In-Ga-Zn oxide (amorphous, 3:2:1 metal atomic ratio), O atom (neighbours In at 2.06 Å (which has 4 O), In at 2.21 Å (5 O), In at 2.21 Å (6 O), In at 2.37 Å (6 O); 2.76 Å from the defect) at an O vacancy (charge +2; the missing O was bonded to 4 In; nearest metals In at 2.2 Å, In at 2.4 Å, In at 2.5 Å, In at 2.5 Å and In at 3.0 Å), 1 eV broadening, energies calibrated against the measured ZnO peak / r2SCAN with a full core hole (remark: not checked against measurements; a learned potential made the glass) / O K-edge σ_abs at peak 1 of 3: 0.97 Mb / O K-edge absorption cross section at the 2nd of 3 peaks: 0.86 Mb / σ_peak (O K-edge XAS, peak 3 of 3): 0.39 Mb
a-InGaO (In:Ga = 1:2), O atom (neighbours Ga at 1.85 Å (which has 4 O), Ga at 1.90 Å (5 O), In at 2.11 Å (5 O); 2.6 Å from the defect) at an O vacancy (charge +2; the missing O was bonded to 3 Ga; nearest metals Ga at 1.8 Å, Ga at 2.1 Å, Ga at 2.8 Å, In at 3.1 Å and Ga at 3.5 Å), 1 eV broadening, energies calibrated against the measured ZnO peak / r2SCAN with a full core hole (remark: not checked against measurements; a learned potential made the glass) / O K-edge σ_abs at peak 1 of 2: 1.51 Mb / O K-edge absorption cross section at the 2nd of 2 peaks: 0.70 Mb
In-Ga-Zn oxide (amorphous, 1:4:1 metal atomic ratio), O atom (neighbours Zn at 1.95 Å (which has 5 O), Ga at 1.98 Å (5 O), Ga at 1.99 Å (5 O), Ga at 2.02 Å (5 O)), pristine, quenched model 6, 1 eV broadening, energies calibrated against the measured ZnO peak / r2SCAN with half a core hole (remark: not checked against measurements; a learned potential made the glass) / O K-edge σ_abs at peak 1 of 3: 1.20 Mb / O K-edge absorption cross section at the 2nd of 3 peaks: 1.17 Mb / σ_peak (O K-edge XAS, peak 3 of 3): 0.71 Mb
amorphous Ga-Zn oxide (Ga:Zn = 1:5), O atom (neighbours Zn at 1.90 Å (which has 4 O), Zn at 1.94 Å (4 O), Zn at 1.95 Å (4 O), Zn at 1.99 Å (4 O)), defect-free, quenched sample 7, 1 eV broadening, energy scale calibrated to ZnO's measured peak / r2SCAN with half a core hole (remark: not checked against measurements; a learned potential made the glass) / O K-edge σ_abs at peak 1 of 4: 0.75 Mb / O K-edge absorption cross section at the 2nd of 4 peaks: 1.08 Mb / σ_peak (O K-edge XAS, peak 3 of 4): 0.53 Mb / peak absorption cross section σ_peak at the oxygen K edge (4th peak out of 4): 0.53 Mb
a-InGaZnO4 obtained at a quenching rate of 270 K ps⁻¹, O atom (neighbours Ga at 1.88 Å (which has 4 O), Ga at 2.04 Å (5 O), In at 2.22 Å (6 O), In at 2.49 Å (5 O)), lower-energy rearrangement of defect-free quenched sample 5, with a broadening of 1 eV, photon energies calibrated to the peak measured for ZnO / r2SCAN with a full core hole (remark: not checked against measurements; a learned potential made the glass) / O K-edge σ_abs at peak 1 of 2: 1.16 Mb / O K-edge absorption cross section at the 2nd of 2 peaks: 0.79 Mb
a-InGaO (In:Ga = 1:5), O atom (neighbours Ga at 1.85 Å (which has 4 O), Ga at 1.93 Å (5 O), Ga at 1.96 Å (5 O)), pristine, quenched model 1, 1 eV broadening, energies calibrated against the measured ZnO peak / r2SCAN with half a core hole (remark: not checked against measurements; a learned potential made the glass) / O K-edge σ_abs at peak 1 of 3: 1.17 Mb / O K-edge absorption cross section at the 2nd of 3 peaks: 0.87 Mb / σ_peak (O K-edge XAS, peak 3 of 3): 0.68 Mb
a-InGaO (In:Ga = 1:1), O atom (neighbours Ga at 1.90 Å (which has 4 O), In at 2.11 Å (5 O), In at 2.22 Å (6 O), Ga at 2.34 Å (6 O)), pristine, quenched model 6, 1 eV broadening, energies calibrated against the measured ZnO peak / LAK with a full core hole on r2SCAN geometries (remark: not checked against measurements; a learned potential made the glass) / O K-edge σ_abs at peak 1 of 4: 1.04 Mb / O K-edge absorption cross section at the 2nd of 4 peaks: 0.74 Mb / σ_peak (O K-edge XAS, peak 3 of 4): 0.68 Mb / peak absorption cross section σ_peak at the oxygen K edge (4th peak out of 4): 0.39 Mb
a-GaZnO (Ga:Zn = 1:2), O atom (neighbours Zn at 1.93 Å (which has 4 O), Zn at 2.01 Å (4 O), Zn at 2.03 Å (4 O), Zn at 2.27 Å (4 O)), pristine, quenched model 1, 1 eV broadening, energies calibrated against the measured ZnO peak / LAK with a full core hole on r2SCAN geometries (remark: not checked against measurements; a learned potential made the glass) / O K-edge σ_abs at peak 1 of 2: 1.08 Mb / O K-edge absorption cross section at the 2nd of 2 peaks: 0.85 Mb
amorphous Ga-Zn oxide (Ga:Zn = 2:1), O atom (neighbours Ga at 1.83 Å (which has 4 O), Ga at 1.91 Å (4 O), Zn at 1.93 Å (4 O)), defect-free, quenched sample 2, 1 eV broadening, energy scale calibrated to ZnO's measured peak / r2SCAN with a full core hole (remark: not checked against measurements; a learned potential made the glass) / O K-edge σ_abs at peak 1 of 3: 1.33 Mb / O K-edge absorption cross section at the 2nd of 3 peaks: 0.69 Mb / σ_peak (O K-edge XAS, peak 3 of 3): 0.66 Mb
In-Ga-Zn oxide (amorphous, 4:2:3 metal atomic ratio), O atom (neighbours Ga at 1.87 Å (which has 4 O), In at 2.13 Å (6 O), In at 2.16 Å (5 O)), pristine, quenched model 6, 1 eV broadening, energies calibrated against the measured ZnO peak / r2SCAN with a full core hole (remark: not checked against measurements; a learned potential made the glass) / O K-edge σ_abs at peak 1 of 4: 0.96 Mb / O K-edge absorption cross section at the 2nd of 4 peaks: 0.74 Mb / σ_peak (O K-edge XAS, peak 3 of 4): 0.42 Mb / peak absorption cross section σ_peak at the oxygen K edge (4th peak out of 4): 0.48 Mb
In-Ga-Zn oxide (amorphous, 2:1:2 metal atomic ratio), O atom (neighbours Zn at 2.05 Å (which has 4 O), In at 2.08 Å (4 O), In at 2.10 Å (6 O), In at 2.17 Å (5 O); 2.25 Å from the defect) at an O vacancy (charge +2; the missing O was bonded to 1 In and 3 Zn; nearest metals Zn at 1.9 Å, Zn at 2.4 Å, Zn at 2.4 Å, In at 2.6 Å and Zn at 3.1 Å), 1 eV broadening, energies calibrated against the measured ZnO peak / r2SCAN with half a core hole (remark: not checked against measurements; a learned potential made the glass) / O K-edge σ_abs at peak 1 of 2: 1.06 Mb / O K-edge absorption cross section at the 2nd of 2 peaks: 0.84 Mb
a-InZnO (In:Zn = 5:1), O atom (neighbours Zn at 1.92 Å (which has 4 O), Zn at 2.07 Å (5 O), In at 2.08 Å (5 O)), pristine, quenched model 7, 1 eV broadening, energies calibrated against the measured ZnO peak / LAK with a full core hole on r2SCAN geometries (remark: not checked against measurements; a learned potential made the glass) / O K-edge σ_abs at peak 1 of 2: 1.02 Mb / O K-edge absorption cross section at the 2nd of 2 peaks: 0.52 Mb
amorphous In-Ga-Zn oxide (In:Ga:Zn = 2:1:3), O atom (neighbours Zn at 2.00 Å (which has 4 O), In at 2.09 Å (5 O), In at 2.10 Å (5 O), Zn at 2.14 Å (5 O)), defect-free, quenched sample 7, 1 eV broadening, energy scale calibrated to ZnO's measured peak / r2SCAN with a full core hole (remark: not checked against measurements; a learned potential made the glass) / O K-edge σ_abs at peak 1 of 3: 0.87 Mb / O K-edge absorption cross section at the 2nd of 3 peaks: 0.85 Mb / σ_peak (O K-edge XAS, peak 3 of 3): 0.55 Mb
In-Ga-Zn oxide (amorphous, 3:1:2 metal atomic ratio), O atom (neighbours Ga at 1.90 Å (which has 4 O), Zn at 1.98 Å (4 O), In at 2.13 Å (5 O); 1.72 Å from the defect) at an O vacancy (charge +2; the missing O was bonded to 3 In and 1 Ga; nearest metals Ga at 2.2 Å, In at 2.3 Å, In at 2.4 Å, In at 2.5 Å and Zn at 3.2 Å), 1 eV broadening, energies calibrated against the measured ZnO peak / LAK with a full core hole on r2SCAN geometries (remark: not checked against measurements; a learned potential made the glass) / O K-edge σ_abs at peak 1 of 5: 1.41 Mb / O K-edge absorption cross section at the 2nd of 5 peaks: 0.53 Mb / σ_peak (O K-edge XAS, peak 3 of 5): 0.53 Mb / peak absorption cross section σ_peak at the oxygen K edge (4th peak out of 5): 0.35 Mb / peak absorption cross section σ_peak at the oxygen K edge (5th peak out of 5): 0.39 Mb
amorphous In-Ga oxide (In:Ga = 2:1), O atom (neighbours In at 2.07 Å (which has 5 O), In at 2.08 Å (5 O), In at 2.24 Å (6 O)), defect-free, quenched sample 5, 1 eV broadening, energy scale calibrated to ZnO's measured peak / r2SCAN with a full core hole (remark: not checked against measurements; a learned potential made the glass) / O K-edge σ_abs at peak 1 of 3: 0.78 Mb / O K-edge absorption cross section at the 2nd of 3 peaks: 0.95 Mb / σ_peak (O K-edge XAS, peak 3 of 3): 0.49 Mb
a-InZnO (In:Zn = 2:1), O atom (neighbours In at 2.06 Å (which has 6 O), In at 2.10 Å (5 O), In at 2.15 Å (6 O)), pristine, quenched model 1, 1 eV broadening, energies calibrated against the measured ZnO peak / r2SCAN with a full core hole (remark: not checked against measurements; a learned potential made the glass) / O K-edge σ_abs at peak 1 of 3: 1.00 Mb / O K-edge absorption cross section at the 2nd of 3 peaks: 0.64 Mb / σ_peak (O K-edge XAS, peak 3 of 3): 0.66 Mb
amorphous Ga-Zn oxide (Ga:Zn = 5:1), O atom (neighbours Ga at 1.83 Å (which has 4 O), Ga at 1.89 Å (5 O), Ga at 1.98 Å (5 O)), defect-free, quenched sample 1, rearranged to a lower form, 1 eV broadening, energy scale calibrated to ZnO's measured peak / LAK with a full core hole on r2SCAN geometries (remark: not checked against measurements; a learned potential made the glass) / O K-edge σ_abs at peak 1 of 2: 1.07 Mb / O K-edge absorption cross section at the 2nd of 2 peaks: 0.82 Mb
In-Ga-Zn oxide (amorphous, 2:2:1 metal atomic ratio), O atom (neighbours Ga at 1.79 Å (which has 4 O), In at 2.16 Å (5 O), In at 2.21 Å (5 O)), pristine, quenched model 5, 1 eV broadening, energies calibrated against the measured ZnO peak / r2SCAN with a full core hole (remark: not checked against measurements; a learned potential made the glass) / O K-edge σ_abs at peak 1 of 3: 0.82 Mb / O K-edge absorption cross section at the 2nd of 3 peaks: 1.13 Mb / σ_peak (O K-edge XAS, peak 3 of 3): 0.66 Mb
In-Ga-Zn oxide (amorphous, 2:3:1 metal atomic ratio), O atom (neighbours Ga at 1.96 Å (which has 5 O), Zn at 1.98 Å (4 O), In at 2.07 Å (5 O), In at 2.48 Å (6 O)), pristine, quenched model 2, 1 eV broadening, energies calibrated against the measured ZnO peak / r2SCAN with a full core hole (remark: not checked against measurements; a learned potential made the glass) / O K-edge σ_abs at peak 1 of 3: 0.94 Mb / O K-edge absorption cross section at the 2nd of 3 peaks: 0.75 Mb / σ_peak (O K-edge XAS, peak 3 of 3): 0.46 Mb
In-Ga-Zn oxide (amorphous, 1:3:6 metal atomic ratio), O atom (neighbours Ga at 1.89 Å (which has 4 O), Zn at 1.93 Å (4 O), In at 2.07 Å (6 O)), pristine, quenched model 5, 1 eV broadening, energies calibrated against the measured ZnO peak / r2SCAN with half a core hole (remark: not checked against measurements; a learned potential made the glass) / O K-edge σ_abs at peak 1 of 3: 1.11 Mb / O K-edge absorption cross section at the 2nd of 3 peaks: 0.90 Mb / σ_peak (O K-edge XAS, peak 3 of 3): 0.72 Mb
a-InGaO (In:Ga = 3:1), O atom (neighbours Ga at 1.88 Å (which has 4 O), In at 2.17 Å (5 O), In at 2.19 Å (6 O), In at 2.29 Å (6 O)), pristine, quenched model 5, 1 eV broadening, energies calibrated against the measured ZnO peak / r2SCAN with a full core hole (remark: not checked against measurements; a learned potential made the glass) / O K-edge σ_abs at peak 1 of 3: 1.16 Mb / O K-edge absorption cross section at the 2nd of 3 peaks: 0.90 Mb / σ_peak (O K-edge XAS, peak 3 of 3): 0.53 Mb
In-Ga-Zn oxide (amorphous, 5:1:6 metal atomic ratio), O atom (neighbours In at 2.09 Å (which has 6 O), In at 2.10 Å (6 O), In at 2.23 Å (6 O)), pristine, quenched model 6, 1 eV broadening, energies calibrated against the measured ZnO peak / LAK with a full core hole on r2SCAN geometries (remark: not checked against measurements; a learned potential made the glass) / O K-edge σ_abs at peak 1 of 4: 0.99 Mb / O K-edge absorption cross section at the 2nd of 4 peaks: 0.65 Mb / σ_peak (O K-edge XAS, peak 3 of 4): 0.79 Mb / peak absorption cross section σ_peak at the oxygen K edge (4th peak out of 4): 0.44 Mb
a-InZnO (In:Zn = 1:1), O atom (neighbours In at 2.07 Å (which has 5 O), In at 2.21 Å (6 O), In at 2.26 Å (6 O), In at 2.51 Å (5 O); 2.67 Å from the defect) at an O vacancy (charge 0; the missing O was bonded to 4 In; nearest metals In at 1.4 Å, In at 2.0 Å, In at 2.4 Å, In at 2.5 Å and Zn at 3.3 Å), 1 eV broadening, energies calibrated against the measured ZnO peak / r2SCAN with a full core hole (remark: not checked against measurements; a learned potential made the glass) / O K-edge σ_abs at peak 1 of 4: 0.81 Mb / O K-edge absorption cross section at the 2nd of 4 peaks: 0.77 Mb / σ_peak (O K-edge XAS, peak 3 of 4): 0.79 Mb / peak absorption cross section σ_peak at the oxygen K edge (4th peak out of 4): 0.39 Mb
amorphous In-Ga-Zn oxide (In:Ga:Zn = 2:1:1), O atom (of a hydroxyl; neighbours In at 2.13 Å (which has 4 O), In at 2.39 Å (6 O), In at 2.57 Å (6 O); H at 0.968 Å; 0.97 Å from the defect) at interstitial H (charge +1; as a hydroxyl; nearest metals In at 2.6 Å, In at 2.8 Å, In at 2.8 Å, In at 3.0 Å and Ga at 3.1 Å), 1 eV broadening, energy scale calibrated to ZnO's measured peak / r2SCAN with a full core hole (remark: not checked against measurements; a learned potential made the glass) / O K-edge σ_abs at peak 1 of 2: 1.54 Mb / O K-edge absorption cross section at the 2nd of 2 peaks: 0.49 Mb